| crystal | space group | case | functional | result |
|---|---|---|---|---|
| HfWNbC₃ | P3m1 | N_C defect (next to 3 Hf and 3 W), with 16.7% nitrogen | r2SCAN | electronic DOS in a window of about ±0.4 eV centered on the Fermi energy 0.320 states/eV per atom |
| FePt₃ | P4/mmm | Mn_Fe defect, substituted fraction x = 1/8 | r²SCAN+rVV10 | electronic DOS in a window of about ±0.4 eV centered on the Fermi energy 0.689 states/eV per atom; spin polarization near the Fermi level -4.76 %; total spin magnetic moment of the cell 0.171 Bohr magnetons; largest on-site spin moment 4.200 Bohr magnetons |
| Pd₆AgBi | P4/mmm | Biᵢ (q = 0) defect, 32 atoms per supercell | HSE06 | electronic DOS in a window of about ±0.4 eV centered on the Fermi energy 0.329 states/eV per atom |
| Ca2Pd4Ga3Si | P-4m2 | Pt substituting for Pd (site 1 of 3), 12.5% Pt | TM | electronic DOS in a window of about ±0.4 eV centered on the Fermi energy 0.462 states/eV per atom |